compound  symmetry  theory  remark  energy relative to the P31m order [meV/atom]
In2Ga2S2TeSe  P3  LAK  doubtful: it includes the strain energy of another functional's geometry  -0.041